formula, case, method, remark, result
a-In-Ga-O (cation ratio In:Ga = 2:1), "O atom (neighbours In at 2.02 Å (which has 5 O), In at 2.04 Å (5 O), In at 2.14 Å (6 O)), pristine structure from quench run 6, 1 eV line broadening, absolute energy scale set by the measured peak of ZnO", r2SCAN with half a core hole, not checked against measurements; a learned potential made the glass, peak cross-section of the O K-edge absorption (1st of 2 peaks) 0.83 Mb; peak cross-section of the O K-edge absorption (2nd of 2 peaks) 1.07 Mb
low-density non-crystalline InGaZnO4 (mass density 4.75 g/cm³), "O atom (neighbours Ga at 1.81 Å (which has 4 O), Zn at 1.89 Å (4 O), Zn at 1.93 Å (4 O)), pristine structure from quench run 8, 1 eV line broadening, absolute energy scale set by the measured peak of ZnO", LAK with a full core hole on r2SCAN geometries, not checked against measurements; a learned potential made the glass, peak cross-section of the O K-edge absorption (1st of 2 peaks) 0.89 Mb; peak cross-section of the O K-edge absorption (2nd of 2 peaks) 0.95 Mb
amorphous In-Ga oxide (In:Ga = 1:2), "O atom (neighbours Ga at 1.81 Å (which has 4 O), Ga at 1.87 Å (6 O), Ga at 1.93 Å (5 O)), defect-free, quenched sample 2, 1 eV broadening, energy scale calibrated to ZnO's measured peak", LAK with a full core hole on r2SCAN geometries, not checked against measurements; a learned potential made the glass, peak cross-section of the O K-edge absorption (1st of 2 peaks) 1.10 Mb; peak cross-section of the O K-edge absorption (2nd of 2 peaks) 0.53 Mb
amorphous Ga-Zn oxide (Ga:Zn = 5:1), "O atom (neighbours Ga at 1.81 Å (which has 4 O), Ga at 1.90 Å (3 O), Zn at 1.96 Å (4 O); 3.1 Å from the defect) at an O vacancy (charge 0; the missing O was bonded to 3 Ga; nearest metals Ga at 1.5 Å, Ga at 1.5 Å, Ga at 2.4 Å, Ga at 2.9 Å and Ga at 3.3 Å), 1 eV broadening, energy scale calibrated to ZnO's measured peak", LAK with a full core hole on r2SCAN geometries, not checked against measurements; a learned potential made the glass, peak cross-section of the O K-edge absorption (1st of 3 peaks) 1.03 Mb; peak cross-section of the O K-edge absorption (2nd of 3 peaks) 0.86 Mb; peak cross-section of the O K-edge absorption (3rd of 3 peaks) 0.36 Mb
amorphous Ga-Zn oxide (Ga:Zn = 1:2), "O atom (neighbours Zn at 1.86 Å (which has 4 O), Zn at 1.88 Å (4 O), Zn at 1.91 Å (4 O)), defect-free, quenched sample 5, 1 eV broadening, energy scale calibrated to ZnO's measured peak", r2SCAN with half a core hole, not checked against measurements; a learned potential made the glass, peak cross-section of the O K-edge absorption (1st of 4 peaks) 1.10 Mb; peak cross-section of the O K-edge absorption (2nd of 4 peaks) 0.78 Mb; peak cross-section of the O K-edge absorption (3rd of 4 peaks) 0.53 Mb; peak cross-section of the O K-edge absorption (4th of 4 peaks) 0.51 Mb
amorphous phase of In-Ga-Zn-O with 1:4:1 cation stoichiometry, "O atom (neighbours Ga at 1.86 Å (which has 5 O), Ga at 1.89 Å (5 O), In at 2.11 Å (5 O)), pristine structure from quench run 7, 1 eV line broadening, absolute energy scale set by the measured peak of ZnO", r2SCAN with a full core hole, not checked against measurements; a learned potential made the glass, peak cross-section of the O K-edge absorption (1st of 2 peaks) 1.21 Mb; peak cross-section of the O K-edge absorption (2nd of 2 peaks) 0.70 Mb
a-In-Zn-O (cation ratio In:Zn = 1:5), "O atom (neighbours Zn at 1.89 Å (which has 3 O), Zn at 1.95 Å (4 O), Zn at 2.10 Å (5 O), In at 2.19 Å (5 O)), pristine structure from quench run 6, 1 eV line broadening, absolute energy scale set by the measured peak of ZnO", r2SCAN with a full core hole, not checked against measurements; a learned potential made the glass, peak cross-section of the O K-edge absorption (1st of 4 peaks) 0.89 Mb; peak cross-section of the O K-edge absorption (2nd of 4 peaks) 0.90 Mb; peak cross-section of the O K-edge absorption (3rd of 4 peaks) 0.76 Mb; peak cross-section of the O K-edge absorption (4th of 4 peaks) 0.68 Mb
amorphous In-Ga oxide (In:Ga = 3:1), "O atom (of a hydroxyl; neighbours Ga at 2.05 Å (which has 6 O), In at 2.15 Å (6 O); H at 0.973 Å; 0.97 Å from the defect) at interstitial H (charge +1; as a hydroxyl; nearest metals Ga at 2.2 Å, In at 2.6 Å, In at 3.0 Å, Ga at 3.1 Å and In at 3.2 Å), 1 eV broadening, energy scale calibrated to ZnO's measured peak", r2SCAN with a full core hole, not checked against measurements; a learned potential made the glass, peak cross-section of the O K-edge absorption (1st of 4 peaks) 1.38 Mb; peak cross-section of the O K-edge absorption (2nd of 4 peaks) 0.80 Mb; peak cross-section of the O K-edge absorption (3rd of 4 peaks) 0.64 Mb; peak cross-section of the O K-edge absorption (4th of 4 peaks) 0.52 Mb
amorphous phase of In-Ga-Zn-O with 2:1:1 cation stoichiometry, "O atom (neighbours Zn at 1.99 Å (which has 4 O), Zn at 2.04 Å (4 O), In at 2.11 Å (4 O), In at 2.23 Å (6 O)), pristine structure from quench run 8, 1 eV line broadening, absolute energy scale set by the measured peak of ZnO", LAK with a full core hole on r2SCAN geometries, not checked against measurements; a learned potential made the glass, peak cross-section of the O K-edge absorption (the only peak) 1.38 Mb
amorphous phase of In-Ga-Zn-O with 2:1:3 cation stoichiometry, "O atom (of a hydroxyl; neighbours Zn at 2.07 Å (which has 5 O), In at 2.23 Å (6 O), In at 2.30 Å (6 O); H at 0.986 Å; 0.99 Å from the defect) at interstitial H (charge +1; as a hydroxyl; nearest metals In at 2.3 Å, Zn at 2.5 Å, In at 2.6 Å, Zn at 3.0 Å and In at 3.1 Å), broadening of 1 eV, energy axis shifted so the ZnO peak matches experiment", r2SCAN with half a core hole, not checked against measurements; a learned potential made the glass, peak cross-section of the O K-edge absorption (1st of 2 peaks) 0.95 Mb; peak cross-section of the O K-edge absorption (2nd of 2 peaks) 1.41 Mb
Ga2O3 (amorphous), "O atom (neighbours Ga at 1.82 Å (which has 4 O), Ga at 1.93 Å (5 O), Ga at 1.95 Å (5 O)), pristine structure from quench run 8, 1 eV line broadening, absolute energy scale set by the measured peak of ZnO", r2SCAN with a full core hole, not checked against measurements; a learned potential made the glass, peak cross-section of the O K-edge absorption (1st of 3 peaks) 1.14 Mb; peak cross-section of the O K-edge absorption (2nd of 3 peaks) 0.75 Mb; peak cross-section of the O K-edge absorption (3rd of 3 peaks) 0.54 Mb
a-In-Zn-O (cation ratio In:Zn = 2:1), "O atom (of a hydroxyl; neighbours Zn at 1.91 Å (which has 4 O), In at 2.30 Å (6 O); H at 0.976 Å; 0.98 Å from the defect) at interstitial H (charge +1; as a hydroxyl; nearest metals Zn at 2.4 Å, In at 2.6 Å, In at 2.8 Å, In at 2.9 Å and In at 3.0 Å), broadening of 1 eV, energy axis shifted so the ZnO peak matches experiment", LAK with a full core hole on r2SCAN geometries, not checked against measurements; a learned potential made the glass; the structure isn't a minimum in HSE06, peak cross-section of the O K-edge absorption (1st of 2 peaks) 1.34 Mb; peak cross-section of the O K-edge absorption (2nd of 2 peaks) 0.73 Mb
amorphous phase of In-Ga-Zn-O with 1:2:1 cation stoichiometry, "O atom (neighbours Ga at 1.87 Å (which has 4 O), Zn at 1.92 Å (4 O), Zn at 1.97 Å (4 O), Zn at 2.06 Å (4 O)), pristine structure from quench run 7, 1 eV line broadening, absolute energy scale set by the measured peak of ZnO", LAK with a full core hole on r2SCAN geometries, not checked against measurements; a learned potential made the glass, peak cross-section of the O K-edge absorption (the only peak) 1.27 Mb
a-Ga-Zn-O (cation ratio Ga:Zn = 1:1), "O atom (neighbours Ga at 1.83 Å (which has 4 O), Ga at 1.84 Å (4 O), Zn at 1.95 Å (4 O), Zn at 2.33 Å (5 O)), pristine structure from quench run 6, 1 eV line broadening, absolute energy scale set by the measured peak of ZnO", r2SCAN with half a core hole, not checked against measurements; a learned potential made the glass, peak cross-section of the O K-edge absorption (1st of 2 peaks) 1.19 Mb; peak cross-section of the O K-edge absorption (2nd of 2 peaks) 0.78 Mb
amorphous phase of In-Ga-Zn-O with 3:2:1 cation stoichiometry, "O atom (neighbours In at 2.09 Å (which has 5 O), In at 2.09 Å (5 O), Zn at 2.17 Å (5 O), In at 2.39 Å (7 O)), pristine structure from quench run 6, 1 eV line broadening, absolute energy scale set by the measured peak of ZnO", LAK with a full core hole on r2SCAN geometries, not checked against measurements; a learned potential made the glass, peak cross-section of the O K-edge absorption (1st of 5 peaks) 1.07 Mb; peak cross-section of the O K-edge absorption (2nd of 5 peaks) 0.76 Mb; peak cross-section of the O K-edge absorption (3rd of 5 peaks) 0.49 Mb; peak cross-section of the O K-edge absorption (4th of 5 peaks) 0.50 Mb; peak cross-section of the O K-edge absorption (5th of 5 peaks) 0.47 Mb
amorphous phase of In-Ga-Zn-O with 2:2:1 cation stoichiometry, "O atom (of a hydroxyl; neighbours Zn at 2.04 Å (which has 5 O), In at 2.23 Å (6 O), In at 2.38 Å (7 O); H at 0.970 Å; 0.97 Å from the defect) at interstitial H (charge +1; as a hydroxyl; nearest metals In at 2.5 Å, In at 2.7 Å, In at 2.7 Å, In at 2.7 Å and Zn at 2.7 Å), broadening of 1 eV, energy axis shifted so the ZnO peak matches experiment", r2SCAN with a full core hole, not checked against measurements; a learned potential made the glass; includes a lasting rearrangement of the glass, peak cross-section of the O K-edge absorption (1st of 2 peaks) 1.25 Mb; peak cross-section of the O K-edge absorption (2nd of 2 peaks) 0.61 Mb
amorphous In-Zn oxide (In:Zn = 1:2), "O atom (neighbours In at 2.05 Å (which has 4 O), In at 2.15 Å (5 O), In at 2.27 Å (5 O); 2.35 Å from the defect) at an O vacancy (charge +2; the missing O was bonded to 2 In and 2 Zn; nearest metals Zn at 2.2 Å, In at 2.5 Å, Zn at 2.6 Å, In at 2.6 Å and Zn at 3.3 Å), 1 eV broadening, energy scale calibrated to ZnO's measured peak", LAK with a full core hole on r2SCAN geometries, not checked against measurements; a learned potential made the glass, peak cross-section of the O K-edge absorption (1st of 3 peaks) 0.97 Mb; peak cross-section of the O K-edge absorption (2nd of 3 peaks) 0.66 Mb; peak cross-section of the O K-edge absorption (3rd of 3 peaks) 0.78 Mb
amorphous phase of In-Ga-Zn-O with 4:1:1 cation stoichiometry, "O atom (neighbours In at 2.09 Å (which has 4 O), In at 2.17 Å (6 O), In at 2.19 Å (5 O), In at 2.27 Å (6 O)), pristine structure from quench run 7, 1 eV line broadening, absolute energy scale set by the measured peak of ZnO", LAK with a full core hole on r2SCAN geometries, not checked against measurements; a learned potential made the glass, peak cross-section of the O K-edge absorption (1st of 3 peaks) 0.97 Mb; peak cross-section of the O K-edge absorption (2nd of 3 peaks) 0.72 Mb; peak cross-section of the O K-edge absorption (3rd of 3 peaks) 0.70 Mb
amorphous phase of In-Ga-Zn-O with 1:1:2 cation stoichiometry, "O atom (neighbours Ga at 1.83 Å (which has 4 O), Ga at 1.85 Å (4 O), Zn at 2.14 Å (4 O); 3.19 Å from the defect) at an O vacancy (charge 0; the missing O was bonded to 1 In and 2 Zn; nearest metals Zn at 1.9 Å, Zn at 2.0 Å, Ga at 2.7 Å, In at 2.7 Å and Zn at 3.5 Å), broadening of 1 eV, energy axis shifted so the ZnO peak matches experiment", r2SCAN with half a core hole, not checked against measurements; a learned potential made the glass, peak cross-section of the O K-edge absorption (1st of 4 peaks) 1.19 Mb; peak cross-section of the O K-edge absorption (2nd of 4 peaks) 1.15 Mb; peak cross-section of the O K-edge absorption (3rd of 4 peaks) 0.82 Mb; peak cross-section of the O K-edge absorption (4th of 4 peaks) 0.61 Mb
a-In-Zn-O (cation ratio In:Zn = 1:3), "O atom (neighbours Zn at 1.93 Å (which has 4 O), In at 2.07 Å (6 O), In at 2.12 Å (6 O)), pristine structure from quench run 5, 1 eV line broadening, absolute energy scale set by the measured peak of ZnO", r2SCAN with half a core hole, not checked against measurements; a learned potential made the glass, peak cross-section of the O K-edge absorption (1st of 4 peaks) 1.03 Mb; peak cross-section of the O K-edge absorption (2nd of 4 peaks) 0.88 Mb; peak cross-section of the O K-edge absorption (3rd of 4 peaks) 0.76 Mb; peak cross-section of the O K-edge absorption (4th of 4 peaks) 0.42 Mb